Calculated properties

At the HSE06 level, the N(1s) photoemission peak of C16H12CoN2O6 (P21/c) shows a binding energy E_B (E_VBM = 0) of 396.17 eV.